Task: estimate the r2SCAN+rVV10 result for NbSiCl8 (space group P-1, triclinic).
Answer: formation energy -1.54 eV/atom